Simulation summary

| Compound | Space group | Method | Calculated energy gap [eV] | observed |
|---|---|---|---|---|
| AlGaB2As4 | P-42m | HSE06@PBE | 1.3 | - |
| cinnabar-type HgSe | P3121 | LDA | 0.6 | HgSe (F-43m): band gap = 0.0 eV (zero-gap material) |